Computed values

| formula | symmetry | system | method | result |
|---|---|---|---|---|
| Hf<sub>5</sub>Ga<sub>3</sub> | #193 | - | r²SCAN | shear modulus 81 GPa; Young's modulus 201 GPa |
| CaZrV<sub>2</sub>O<sub>8</sub> | #119 | - | r²SCAN | electronic permittivity 4.39; lowest optical vibration at Γ 88 cm⁻¹; highest vibration at Γ, with the longitudinal shift 978 cm⁻¹ |
| tristrontium aluminate (001) | #139 | - | the study of adsorption in HSE06+D4 (starting from r2SCAN's structures) | adsorption energy of F by HSE06+D4 1.552 eV |
| Ba2CdO3 | Immm | - | r²SCAN | theoretical band gap 1.08 eV |
| SrPd<sub>2</sub>Zn<sub>4</sub> | #136 | - | r²SCAN | shear modulus 29 GPa; Young's modulus 78 GPa |
| MgPd<sub>5</sub>Bi | #123 | - | r²SCAN | density 10.41 g/cm³; energy above competing phases 10 meV/atom; cohesive energy 3.88 eV/atom; states at Fermi level 0.36 per eV per atom |
| TiSeCl | P21/m | (102) surface | r2SCAN+rVV10 | surface energy 0.30 J/m2 |
| BaNi<sub>2</sub>Sn<sub>2</sub> | #12 | - | r2SCAN+rVV10 | magnetic moment 0.00 μB/atom |